Calculations on the aqueous cleavage of the Si-O bond of Si(OCH3)2(CH=CH2)-OCH3 by OH⁻ (3 further explicit waters, etchant at 1 mol/L, associative path) with DLPNO-CCSD(T)/CBS//B3LYP-D4 plus ωB97M-V/SMD solvation (remark: this method missed its lab check; the change with temperature is unreliable) yield a log10 of the Eyring rate per bond in s⁻¹ (80 °C, 1 mol/L of etchant) of 0.1.